DFT results

Formula & Space group & Functional & Volume [Å³/atom] \\
\hline
Sb₂SSeTe & R3m & PET-MAD-S 1.6+D3(BJ) (machine-learned potential) & 27.8 \\
MgZnAl4O8 & F-43m & DFT-PBEsol & 9.5 \\
ZrSnO4 & I41/a & MACE-MPA-0 (machine-learned potential) & 11.9 \\
ordered Hf₀.₅Zr₀.₂₅Ti₀.₂₅O₂ & C222 & MACE-MPA-0+D3(BJ) (machine-learned potential) & 13.6 \\